Simulation summary

| Crystal | Symmetry | Case | Theory | Electron work function [eV] |
|---|---|---|---|---|
| La2O2Sn3Y4 | I4/mmm | (101) slab, 13.7 Å film | HSE06 | 2.6 |